Simulation summary

Calculations on ZrNb2N3 (space group C2/m) with SCAN yield a density of states within about 0.4 eV of the Fermi level of 0.308 states/eV per atom.

Calculations on MnZn3 (space group P4/mmm) (+2.25% biaxial strain in the (100) plane) with PBEsol yield a density of states within about 0.4 eV of the Fermi level of 0.472 states/eV per atom and a largest spin moment on one atom of 2.934 μB. Measurements on unstrained MnZn3 (α) find an ordered moment of 2.5 μB (for Mn, neutron diffraction).

Calculations on As4SeO (space group Pc) (at 2 GPa) with rev-vdW-DF2 yield a density of states within about 0.4 eV of the Fermi level of 0.326 states/eV per atom.

Calculations on Ta2MoS8 (space group Cmmm) with PBE yield a density of states within about 0.4 eV of the Fermi level of 0.532 states/eV per atom.

Calculations on parkerite-type Pd3Bi2Se2 with PBE yield a density of states within about 0.4 eV of the Fermi level of 0.334 states/eV per atom.

With LDA, we obtain for Al5BN3P3 (space group Cm) a density of states within about 0.4 eV of the Fermi level of 0.061 states/eV per atom.

Calculations on B6N5P (space group Cm) with PBE+D3(BJ) yield a density of states within about 0.4 eV of the Fermi level of 0.110 states/eV per atom.

With optB88-vdW, we obtain for Ti4Se5Te3 (space group Pm) a density of states within about 0.4 eV of the Fermi level of 0.575 states/eV per atom.